We ran HISS on CaRu6P4 in P-6m2 and found that its electronic DOS in a window of about ±0.4 eV centered on the Fermi energy is 0.314 states/eV per atom.
When a sheet of NiTa2Se6 in C2/m (1 layer) is calculated with rVV10, the electronic DOS in a window of about ±0.2 eV centered on the Fermi energy is 0.201 states/eV per atom.